At the LDA level, a neutral Rh vacancy in tetragonal TiRh4Al3 [P4/mmm] (32-atom supercell) shows an average DOS within approximately ±0.4 eV of the Fermi level of 0.442 states/eV per atom.